r2SCAN+rVV10 predicts that the band of the N-H stretch of weakly hydrogen-bonded NH2 bonded to Hf and Si (one mode per cell) at the reacting site after the step N-H* + Hf(NEtMe)4 → N-Hf(NEtMe)3* + HNEtMe on NH2-terminated α-cristobalite SiO2(101) (4.9 NH2/nm²) (computational cell 1.6 nm² in area) (remark: such values missed their lab check in r2SCAN+rVV10; one of several forms of this termination; the product may have lower forms; rough for a hydrogen-bonded group) has a fundamental frequency in the Morse oscillator model of 3140 cm-1.